According to rev-vdW-DF2, CH₃CHOH(ads) on PhEt/Mo(110) (PhEt coverage 1.7 nm⁻²) (1.75 nm² cell, PhEt: ethylbenzene) (remark: the search may have missed a lower arrangement of the layer) has a shortest C-Mo distance (adsorbate C, surface Mo) of 2.29 Å, a shortest H-Mo distance (adsorbate H, surface Mo) of 2.02 Å, a shortest O-Mo distance (adsorbate O, surface Mo) of 2.25 Å, a maximum C-H bond length within the adsorbate of 1.16 Å, a C–C bond length in the adsorbate of 1.52 Å and a length of the C–O bond in the adsorbed state of 1.52 Å.